With r2SCAN+rVV10, we obtain for triclinic Au2BaSSe3Sn (P1) a Ba RMS displacement per axis at 0 K of 0.048 Å, an Au RMS displacement per axis at 0 K of 0.042 Å, a Sn RMS displacement per axis at 0 K of 0.041 Å, a Se RMS displacement per axis at 0 K of 0.047 Å and a S RMS displacement per axis at 0 K of 0.057 Å.
With r2SCAN+rVV10, we obtain for triclinic BaGa2GeSe6 (P1) a Ba RMS displacement per axis at 0 K of 0.050 Å, a Ga RMS displacement per axis at 0 K of 0.044 Å, a Ge RMS displacement per axis at 0 K of 0.042 Å and a Se RMS displacement per axis at 0 K of 0.046 Å.
With r2SCAN, we obtain for monoclinic Co3Ir2 (C2/m) a Co RMS displacement per axis at 0 K of 0.040 Å and an Ir RMS displacement per axis at 0 K of 0.028 Å.
Calculations on orthorhombic Ba2BiInSe5 (Cmc21) with r2SCAN+rVV10 yield a Ba RMS displacement per axis at 0 K of 0.041 Å, a Bi RMS displacement per axis at 0 K of 0.037 Å, an In RMS displacement per axis at 0 K of 0.042 Å and a Se RMS displacement per axis at 0 K of 0.046 Å.
With r2SCAN, we obtain for ε-Ag2O11V4 (C2/m) an Ag RMS displacement per axis at 0 K of 0.047 Å, a V RMS displacement per axis at 0 K of 0.040 Å and an O RMS displacement per axis at 0 K of 0.061 Å.
Calculations on orthorhombic Ge2K2O6Zn (C2221) with r2SCAN yield a K RMS displacement per axis at 0 K of 0.067 Å, a Zn RMS displacement per axis at 0 K of 0.044 Å, a Ge RMS displacement per axis at 0 K of 0.039 Å and an O RMS displacement per axis at 0 K of 0.065 Å.
Calculations on MgW4O12 (P1) with r2SCAN+U yield a Mg RMS displacement per axis at 0 K of 0.056 Å, a W RMS displacement per axis at 0 K of 0.026 Å and an O RMS displacement per axis at 0 K of 0.055 Å.
With r2SCAN, we obtain for SrIrTeO6 (P312) a Sr RMS displacement per axis at 0 K of 0.041 Å, an Ir RMS displacement per axis at 0 K of 0.027 Å, a Te RMS displacement per axis at 0 K of 0.030 Å and an O RMS displacement per axis at 0 K of 0.056 Å.